solid Sn(tBu)2(C5H4NSe)2 (C5H4NSe has SMILES [Se-]c1ccccn1) (molecular crystal, space group C2, 1 formula unit per primitive cell) was studied in rev-vdW-DF2 (remark: this method missed its lab check on differences between like compounds; melting and decomposition are ignored; this method overstates metal-organics' vapor pressures, on average over tenfold; this functional's sublimation energies depend on the pseudopotentials), where its decimal logarithm of the saturated vapour pressure in Pa at 25 °C equals -8.2, its decimal logarithm of the saturated vapour pressure in Pa at 175 °C equals 0.1, its decimal logarithm of the saturated vapour pressure in Pa at 225 °C equals 1.8, its decimal logarithm of the saturated vapour pressure in Pa at 275 °C equals 3.1 and its solid–vapour equilibrium temperature at 1 Torr equals 510 K.
Within r²SCAN+rVV10//rev-vdW-DF2, the solid phase of MoF6 (crystal of discrete molecules packed in Pnma, primitive cell of 4 f.u.) (remark: the same calculation in rev-vdW-DF2 missed its lab check on differences between like compounds; melting and decomposition are ignored; the volume may be wrong, to judge by measurements) is found to have a decimal logarithm of the saturated vapour pressure in Pa at -175 °C of -13.3, a decimal logarithm of the saturated vapour pressure in Pa at -125 °C of -4.2, a decimal logarithm of the saturated vapour pressure in Pa at -75 °C of 0.2, a decimal logarithm of the saturated vapour pressure in Pa at 25 °C of 4.5 and a solid–vapour equilibrium temperature at 1 Torr of 232 K.